Calculated properties

Ca6HfO8 (space group Fm-3m) was studied in DFT (PBEsol), where its static dielectric constant equals 13.7.